{"formula": "Bi2CoHfO6", "sg": "#146", "xc": "r2SCAN+U", "theoretical density [g/cm³]": 9.16, "E_compound − E_competing phases [meV/atom]": 53}
{"formula": "BiTeBr", "sg": "P3m1", "xc": "r2SCAN with spin-orbit coupling", "electronic band gap E_g at the r²SCAN+SOC level [eV]": 0.38, "experiment": "band gap 0.47 eV (295 K, indirect, absorption edge)"}
{"formula": "K2CaXeO6", "sg": "#225", "xc": "PBE", "magnetic moment [Bohr magnetons per atom]": 0.0}
{"formula": "Mg7Co3O9", "sg": "#123", "xc": "r²SCAN", "remark": "the magnetic order is undecided", "magnetic moment [Bohr magnetons per atom]": 0.4}